clean Al(111) surface, W atom (in Cl4W; bonded to 4 Cl, and to 4 Al of the surface) of the adsorbed product of the step WCl5 → WCl4* + Cl*, coverage 0.91 per nm² / r2SCAN ΔSCF on r2SCAN+rVV10 geometries (remark: its lab check passed, but had no case like this; its calibration, in a metal, may not carry over; the product may have lower forms; about the mean of a spin-split line; less sure for a transition metal in a compound) / W 4f7/2 core-level binding energy (CLBE, Fermi-level reference, aligned to one measured peak) 31.57 eV
bare W(110), surface W atom (bonded to 10 W, and to F of the adsorbate; level with the adsorbate-free surface's top heavy atom; one of 2 alike) beside reacted CF2 (split into CF (on W) and F (on W)), coverage 0.88 per nm² / PBEsol ΔSCF on r2SCAN+rVV10 geometries (remark: its lab check passed, but had no case like this; other products may be lower) / W 4f7/2 core-level binding energy (CLBE, Fermi-level reference, aligned to one measured peak) 31.38 eV / W 4f7/2 core-level shift with respect to the substrate line -0.01 eV
NiAl(110) (clean surface), W atom (bonded to O and 4 Cl, and to Ni of the surface) of intact adsorbed WOCl4, coverage 1.08 per nm² / r2SCAN ΔSCF on r2SCAN+rVV10 geometries (remark: its lab check passed, but had no case like this; partly dissociated, with a bond stretched by over 18%; its calibration, in a metal, may not carry over; less sure for a transition metal in a compound) / W 4f7/2 core-level binding energy (CLBE, Fermi-level reference, aligned to one measured peak) 32.87 eV
GaAs(110), with one OH on each top Ga and one H on each top As, W atom (in F5W; bonded to 5 F, and to O of the surface) of the adsorbed product of the step O-H* + WF6 → O-WF5* + HF, coverage 0.74 per nm² / PBEsol ΔSCF on r2SCAN+rVV10 geometries (remark: its lab check passed, but had no case like this; the surface is metastable, as it has a lower form; its calibration, in a metal, may not carry over; the product may have lower forms; less sure, as electrons probably drifted into a level that the hole pulls down; functionals disagree widely; less sure for a transition metal in a compound) / W 4f7/2 core ionization energy (relative to the vacuum level of the surface with no adsorbate, calibrated using one experimental peak) 40.54 eV